amorphous In-Zn oxide (In:Zn = 1:1), Zn atom (bonded to 4 O; 2.82 Å from the defect) at interstitial H (charge -1; as a hydroxyl; nearest metals Zn at 2.4 Å, Zn at 2.5 Å, Zn at 2.8 Å, Zn at 2.8 Å and Zn at 2.8 Å) by LAK on r2SCAN geometries (remark: such values missed their lab check; a learned potential made the glass; it may ionize in a larger cell; metals trap two of the electrons, and in HSE06 such forms are almost never as stable as charge +1) → QCC C_Q for Zn-67 26.5 MHz